Simulation summary

| Formula | Symmetry | Theory | Remark | K0 [GPa] |
|---|---|---|---|---|
| titanium molybdenum silicide TiMoSi2 | No. 31 | PET-MAD-S 1.6 (machine-learned potential) | doubtful: it relaxed to a cell whose proportions differ from the given one's by over 8% | 175 |
| Na3InCo2O6 | C2/m | GGA-PBEsol | - | 128 |
| Ta2GeTe | No. 44 | PET-OMat-S (machine-learned potential) | - | 141 |
| In2CS | No. 160 | PET-OMat-S (machine-learned potential) | - | 62 |
| ordered Hf0.5Ti0.5N | No. 123 | r²SCAN | - | 282 |
| Al4AsP2Sb | Cm | PET-OMat-S (machine-learned potential) | - | 68 |
| scandium tantalum niobium oxide Sc2TaNbO8 | No. 3 | MACE-MPA-0 (machine-learned potential) | - | 162 |
| magnesium zinc oxide MgZn5O6 | No. 164 | MACE-MPA-0 (machine-learned potential) | - | 175 |
| ZrTi3Co4Sb4 | P-43m | GGA-PBEsol | - | 155 |
| Sb4SeTe5 | C2/m | PET-MAD-S 1.6 (machine-learned potential) | - | 23 |
| tin lead telluride SnPbTe2 | No. 123 | SevenNet-l3i5 (machine-learned potential) | - | 38 |
| intermetallic Ni2HgPb | No. 187 | PET-OMat-S (machine-learned potential) | - | 93 |
| titanium tungsten oxide TiWO5 | No. 31 | GGA-PBEsol | - | 152 |
| ordered Sn0.25Si0.25Ge0.5 | No. 115 | PET-OMAD-S (machine-learned potential) | - | 60 |
| intermetallic Ni2ZnGa | No. 123 | GGA-PBEsol | - | 173 |
| ordered W0.5Mo0.5Te2 | No. 8 | PBE+D3(BJ) | - | 48 |